OH-terminated amorphous SiO2 (4.1 OH nm⁻²), band of the symmetric C-H stretch of CH3 bonded to C (mixed with the antisymmetric C-H stretch of CH2 bonded to C and N; the higher in wavenumber of 2 such; one mode per cell) at the reacting site before the step (O)2Hf(NEtMe)2* + H2O → (O)2Hf(NEtMe)(OH)* + HNEtMe (earlier: Hf(NEtMe)4 binds at O-H and loses NEtMe as HNEtMe, then the grafted group loses NEtMe as HNEtMe to another O-H), computational cell 1.5 nm² in area | rev-vdW-DF2 (remark: one small patch, and a learned potential made the glass) | mean length of the stretching bonds 1.101 Å